Calculated properties

compound, symmetry, system, theory, remark, substitution energy [eV]
orthorhombic B3 Ni5, Fmmm, "gold-on-nickel substitution (Au_Ni) (4-fold site), 1 in 20", PET-OMat-S (machine-learned potential), -, 2.75
orthorhombic O7 Sn2 Sr3, Cmcm, "bromine-on-oxygen substitution (Br_O) (site 1 of 4), 1 in 28", PBEsol, -, 4.34
hexagonal Au2 Ga2 Zn1, P63/mmc, "copper-on-gold substitution (Cu_Au), 1 in 12", PET-OMAD-S (machine-learned potential), -, 0.51
cubic Ag7 Au1, Fm-3m, "platinum-on-silver substitution (Pt_Ag) (next to 12 Ag), 1 in 28", LDA, doubtful: it includes the strain energy of another functional's geometry, -0.03
HfGa2-type TiAl2, -, "palladium-on-titanium substitution (Pd_Ti), 1 in 8", HSE06, -, -0.11
orthorhombic Au2 Ga2 Sr1, Cmme, "mercury-on-gallium substitution (Hg_Ga) (5-fold site), 1 in 12", PBEsol, -, 0.56
tetragonal Cu1 Mg1 Pd2, I4/mmm, "gold-on-palladium substitution (Au_Pd) (site 1 of 2), 1 in 16", r2SCAN+SOC, doubtful: it includes the strain energy of another functional's geometry, 0.23
hexagonal P1 Pd1 Sr1, P63/mmc, "arsenic-on-phosphorus substitution (As_P), 1 in 8", vdW-DF3-opt1, -, 0.16
hexagonal Te1 Zn1, P6422, "iron-on-zinc substitution (Fe_Zn), 1 in 12", r2SCAN+rVV10, -, 1.26
In2PSb, P1, "Ge substituting for Sb (site 2 of 2), 1 in 9", r2SCAN+SOC, doubtful: it includes the strain energy of another functional's geometry, 0.94
α-ThSi2-type CaSi2, -, "barium-on-calcium substitution (Ba_Ca), 1 in 10", PET-MAD-S 1.6 (machine-learned potential), -, 0.27
monoclinic Al2 Ga1 N3, C2/m, "oxygen-on-nitrogen substitution (O_N) (site 1 of 4), 1 in 18", HSE06, -, -0.05
BaVO3Cl, Pnma, "N substituting for O (2-fold site), 1 in 24", HSE06, -, 5.15
tetragonal Al1 Ga4 Ir1, I4/mcm, "lithium-on-gallium substitution (Li_Ga), 1 in 16", HSE06, doubtful, -0.01
tetragonal Co2 Hf1 Si2, I4/mmm, "copper-on-cobalt substitution (Cu_Co), 1 in 10", vdW-DF2, -, 1.21
monoclinic In8 S2 Se3 Te3, Pm, "zinc-on-indium substitution (Zn_In) (site 7 of 8), 1 in 16", r2SCAN+D3(BJ), -, 0.75